Simulation summary

With r²SCAN, we obtain for La3Au2Zn (Cmmm) a Zn-site Vzz of 1.74 ×10²¹ V/m², an asymmetry parameter η of the Zn EFG tensor of 0.36, a magnitude of CQ(Zn) of 5.12 MHz and a highest pure quadrupole resonance frequency of zinc of 1.50 MHz. With r2SCAN+rVV10, we obtain for C8H10ClNO3 (P-1) a magnitude of CQ(Cl) of 7.19 MHz and a highest pure quadrupole resonance frequency of chlorine of 4.12 MHz. With HSE06, we obtain for C18H14AuCl2PS (P-1) a calculated smallest direct gap of 3.56 eV, a calculated band gap with SOC of 3.57 eV and a calculated lowest direct energy gap with spin–orbit effects of 3.59 eV. Calculations on Sc3Hf2Zr (P21/m) with r²SCAN yield an average partial charge on scandium by Bader partitioning of 1.04 e, an average partial charge on hafnium by Bader partitioning of -1.29 e and an average partial charge on zirconium by Bader partitioning of -0.56 e.